## P63mc 4H-SiC with 1.56% substitution of C by Be (7.6×10²⁰ cm⁻³), periodic array of neutral dopants, site beside 4 Si (quasi-cubic), at the undoped r2SCAN lattice, site symmetry 3m
r2SCAN meta-GGA results
remark: not checked against measurements; another form is close in energy, and other methods may prefer it
mean Δa/a0 (free cell): 0.237 %
lattice strain Δc/c₀ at zero stress: 0.404 %
relative linear expansion perpendicular to c expected on cell optimization: 0.154 %
lattice strain Δa/a0 normalised by the number of dopant atoms per unit volume: 3.14 Å^3
calculated bandgap variation arising from impurity-induced lattice strain alone: -0.012 eV

## monoclinic HfO₂ [No. 14], point defect Te_O, charge -1, spin 1/2, on the O site with 3 Hf at a mean 2.08 Å, about C1 symmetry, nucleus: O with 4 Hf at 2.10 to 2.27 Å, 2.1 Å from the atom with the most spin
HSE06 hybrid DFT results
¹⁷O isotropic hyperfine coupling constant: 1.46 MHz
anisotropic part b of the ¹⁷O hyperfine interaction (A∥ = a_iso + 2b): -6.82 MHz
CQ(¹⁷O): -0.52 MHz
EFG asymmetry parameter η: 0.46
net spin within the atom's Voronoi cell: 0.077 electrons
Np↑ − Np↓ in the atom's PAW sphere: 0.015 electrons

## InAl3P4 [P-43m], Pd on Al's site, an ordered alloy
r2SCAN meta-GGA results
remark: the spin is unsure
m_loc(Pd), q = -2, PAW-sphere projection: 0.37 μB

## amorphous oxide of Ga and Zn in the atomic ratio 1:1, O vacancy with one H 2.5 Å away (charge 0; as H on metal; the missing O was bonded to 1 Ga and 2 Zn; the metals nearest to the vacant site are Ga at 1.6 Å, Zn at 1.7 Å, Zn at 2.3 Å, Ga at 3.2 Å and Ga at 3.4 Å)
HSE06 on r2SCAN geometries results
remark: not checked against measurements; a learned potential made the glass; this form is never the stable one in HSE06
standard deviation σ of the entire In, Ga and H hyperfine pattern in ESR: 28.2 mT
square root of the second central moment of the full EPR spectrum due to In, Ga and H hyperfine interactions without the nucleus contributing most: 2.9 mT
fractional spin participation ratio in a supercell of approximately 160 atoms: 0.037

## borosilicate glass with a 4:15 molar ratio of boron to silicon (model composition Si₃₀B₈O₇₂), one H2O molecule, at one cell's bottleneck, in a ring of 6 Si, 2 B and 8 O atoms, centred 2.18 Å from the nearest atom of the undisturbed glass, closest contact H to O 1.62 Å, at the transition state
r2SCAN+rVV10 results
remark: the glass is a bond-switching model
highest harmonic frequency from the guest-only partial Hessian: 3670 1/cm
rigid-host harmonic frequency ω of guest mode 2 (in descending order of frequency): 3620 1/cm
3rd largest harmonic wavenumber of the guest species with the host immobilized: 1640 1/cm
guest harm. vib. freq. (4th highest, glass fixed): 710 1/cm
guest harm. vib. freq. (5th highest, glass fixed): 540 1/cm
guest harm. vib. freq. (6th highest, glass fixed): 500 1/cm

## amorphous oxide with a metal composition of In:Ga:Zn = 2:1:3, Zn atom (bonded to 4 O at 1.94 to 2.02 Å), defect-free, quenched sample 7
HSE06 on r2SCAN geometries results
remark: such values missed their lab check; a learned potential made the glass
QCC C_Q for Zn-67: -16.8 MHz

## reactant complex of the gas-phase abstraction Hf(N(CH3)2)3Cp + OH → Hf(CH3NCH2)(N(CH3)2)2Cp + H2O, doublet
PBE0-D3(BJ)//ωB97X-D3(BJ) results
remark: not checked against measurements
relative enthalpy ΔH at 298 K (isolated reactants taken as zero): -214.2 kJ mol⁻¹

## interstitial O near the interface of amorphous HfO2 on amorphous In2O3, 3.1 Å into the amorphous HfO2 from interface 1, bonded to 3 Hf at charge 0, bonded to 3 Hf at charge -2
TASK results
remark: one site in one model; a metastable level in HSE06; includes a wider rearrangement of the stack; the defect moves or rebonds away from this site; not converged with the cell's size; its depth differs with its charge; the same calculation in HSE06 missed its lab check
0/-1 trap level above the valence band edge of amorphous In₂O₃: 1.43 eV

## amorphous oxide with a metal composition of In:Ga:Zn = 1:4:1, In atom (bonded to 5 O; to 6 O without the defect; 2.39 Å from the defect) at an O vacancy holding one H (charge +1; as H on metal; the missing O was bonded to 1 In, 2 Ga and 1 Zn; nearest metals Ga at 1.8 Å, Zn at 2.1 Å, Ga at 2.3 Å, In at 2.4 Å and Ga at 3.5 Å)
HSE06 on r2SCAN geometries results
remark: such values missed their lab check, which had only other elements; a learned potential made the glass
¹¹⁵In nuclear quadrupole coupling constant (C_Q): 105 MHz

## CH₃CH₂OH adsorbed on Ir(111) with a precoverage of 2.9 CH₂CHCH₂ nm⁻², 1.03 nm² cell
optB88-vdW//rev-vdW-DF2 results
remark: the same calculation in rev-vdW-DF2 missed its lab check on clean surfaces
adsorbate binding energy (negative = attractive): -0.63 eV

## amorphous oxide with a metal composition of In:Ga:Zn = 5:1:6, O atom (bonded to 1 Ga and 3 Zn; 3.06 Å from the defect) at an O vacancy with one H 2.7 Å away (charge -1; as H on metal; the missing O was bonded to 1 In, 1 Ga and 1 Zn; the metals nearest to the vacant site are Ga at 1.6 Å, Zn at 1.7 Å, In at 2.3 Å, Zn at 3.2 Å and Zn at 3.7 Å)
HSE06 on r2SCAN geometries results
remark: such values missed their lab check; a learned potential made the glass; it may ionize in a larger cell; metals trap two of the electrons, and in HSE06 such forms are almost never as stable as charge +1
¹⁷O NMR quadrupolar coupling parameter C_Q: -1.79 MHz

## tantalum atom replacing aluminum at the Σ3 [11̄0](112) symmetric tilt grain boundary in RhAl of CsCl type, one solute atom per 0.87 nm²
DFT (PBEsol) results
remark: not checked against measurements
change in ideal work of separation per segregant atom, Rice-Wang thermodynamic model, segregant remaining at its as-fractured site (negative if embrittling): 0.60 eV

## otherwise uncovered (110) surface of GaAs, reaction SiH3* → SiH2* + H* (decomposition of an adsorbed fragment; the group's H moves to a surface Ga atom that is two bonds from its site, and its Si atom bonds to a surface As atom that is three or more bonds from its site) at two bonded surface atoms (Ga-SiH3 and As-H), 1.35 nm² cell
ωB97M-V//r2SCAN+rVV10 results
remark: not checked against measurements
reaction energy: 0.28 eV
ΔEr to the product at the lowest-energy site found: 0.15 eV

## amorphous oxide of In and Ga in the atomic ratio 3:1, O atom (bonded to 3 In; 3.99 Å from the defect) at an O vacancy (charge +2; the missing O was bonded to 3 In and 1 Ga; nearest metals In at 2.2 Å, Ga at 2.2 Å, In at 2.3 Å, In at 2.5 Å and In at 3.3 Å)
HSE06 on r2SCAN geometries results
remark: such values missed their lab check; a learned potential made the glass; the structure isn't a minimum in HSE06
¹⁷O NMR quadrupolar coupling parameter C_Q: 5.35 MHz

## reactant complex of the gas-phase abstraction Ir(EtCp)(CO)2 + Cl → Ir(cyclo[C(CH2CH2)CHCHCHCH])(CO)2 + HCl, doublet
ωB97M-V//ωB97X-D3(BJ) results
remark: not checked against measurements
relative enthalpy ΔH at 298 K (isolated reactants taken as zero): -138.5 kJ mol⁻¹

## dissociation of adsorbed Rh(acac)(CO)₂ into adsorbed Rh(acac)(CO) and CO on Rh(211) holding 4.5 Si adatoms per nm², 1.78 nm² cell, acac: acetylacetonate
optB88-vdW//rev-vdW-DF2 results
remark: the same calculation in rev-vdW-DF2 missed its lab check on clean surfaces' barriers; it binds differently on the clean surface
transition-state energy relative to that on the clean surface, both referenced to the gas phase: 1.30 eV